Computed values

a-GaZnO (Ga:Zn = 5:1), Ga atom (neighbours O at 1.82, 1.86 and 1.88 Å; H at 1.55 Å; nearest metal Ga at 3.14 Å; 1.55 Å from the defect) at an O vacancy holding one H (charge +1; as H on metal; the missing O was bonded to 3 Ga; nearest metals Ga at 1.8 Å, Ga at 2.3 Å, Ga at 3.1 Å, Zn at 3.1 Å and Ga at 3.5 Å); HSE06 ΔSCF on r²SCAN geometries (remark: not checked against measurements; a learned potential made the glass; without the cell's charged background, about 0.2 eV higher per unit of positive charge); EB(Ga 2p) − ⟨EB(Ga 2p, defect-free film)⟩: 0.17 eV